Simulation summary

formula & symmetry & system & functional & remark & summed spin population Σρ(Be) [electrons] & summed spin population Σρ(C) [electrons] & summed spin population Σρ(Ga) [electrons] & summed spin population Σρ(Si) [electrons] \\
\hline
4H-SiC & P63mc & Be on Si's site next to Ga on Si's site, 4H polytype, charge 0, spin 1/2, on the hexagonal site of Si and the hexagonal site of Si, about C1 symmetry & r2SCAN on HSE06 geometries & not fully relaxed; probably depends on the cell's size & 0.02 & 0.95 & 0.00 & 0.02 \\